crystal & space group & method & computed lowest direct band-gap energy E_dir [eV] & elastic constant C11 [GPa] & elastic constant C12 [GPa] & elastic constant C13 [GPa] & elastic constant C33 [GPa] & elastic constant C44 [GPa] \\
\hline
GaBr2I & P63/mmc & DFT-HSE06 & 2.420 & 9.80 & 6.87 & 12.90 & 34.29 & -0.18 \\